Calculated properties

revPBE predicts that HfZr₂Ti₂N₅ (No. 139) has a DOS near E_F (about ±0.2 eV) of 0.408 states/eV per atom.

DFT (PBE) predicts that PdCo (No. 187) has a DOS near E_F (about ±0.2 eV) of 1.086 states/eV per atom, an avg. Fermi velocity v_F of 3.179 10⁵ m/s, a spin polarization around the Fermi energy of -74.86 %, a maximum atom-resolved spin moment of 1.959 Bohr magnetons, a Drude ħω_p (rms average over x, y and z) of 6.153 eV and a ħω_p,ab of 6.291 eV. In the lab, PdCo (phase not stated) shows an ordered moment of 2 μB (for Co, neutron diffraction).